* (0001) Lu₂In surface (P6₃/mmc, no. 194), terminated by LuIn over Lu and, on the other side, terminated by Lu over LuIn: r²SCAN mean specific surface energy 1.28 J m-2, isotropic part of the mean tensile surface stress 1.1 N/m